Computed values

TaWO4 [Cmmm], Br substituting for O (next to 2 Ta and 1 W), 25% Br
functional: GGA-PBEsol
mean density of states in a window of roughly ±0.4 eV centred on EF: 0.417 states/eV per atom

AgAl [No. 166], Cu-for-Ag substitution, 1-in-16 replacement
functional: DFT-LDA
mean density of states in a window of roughly ±0.4 eV centred on EF: 0.333 states/eV per atom

WAsI [No. 6], Nb-for-W substitution (next to 1 As, 5 I and 2 W), Nb doping level: 12.5%
functional: r²SCAN+rVV10
remark: doubtful: the cells may differ in a second way, such as a distortion that only some of them made, so their differences needn't come from the stated change
mean density of states in a window of roughly ±0.4 eV centred on EF: 0.385 states/eV per atom

tetragonal WSi2 [I4/mmm], under +2% of biaxial strain in the (001) plane
functional: GGA-PBE
mean density of states in a window of roughly ±0.4 eV centred on EF: 0.128 states/eV per atom

ordered Hf0.5Zr0.5C [No. 166], neutral Hf vacancy, cell size N_atoms = 28
functional: GGA-PBEsol
mean density of states in a window of roughly ±0.4 eV centred on EF: 0.294 states/eV per atom

Nb [I4/mmm], neutral Nb vacancy, under +1.5% of biaxial strain in the (001) plane, 32-atom cell
functional: GGA-PBEsol
remark: doubtful
mean density of states in a window of roughly ±0.4 eV centred on EF: 1.234 states/eV per atom

TaNb2N3 [No. 187], W-for-Nb substitution, 1-in-8 replacement
functional: GGA-PBE
remark: doubtful: the average over energy may be far from the value at the Fermi level itself, and can even change the other way
mean density of states in a window of roughly ±0.4 eV centred on EF: 0.098 states/eV per atom

TiGa3 [Pm-3m], neutral Ga-on-Ti antisite, 32-atom cell
functional: r²SCAN
mean density of states in a window of roughly ±0.4 eV centred on EF: 0.454 states/eV per atom